V3Hg (Pm-3n): theory against experiment

Lattice constant a. In the lab it is 4.94 Å (A15). Calculations give 4.877 Å with GGA-PBEsol.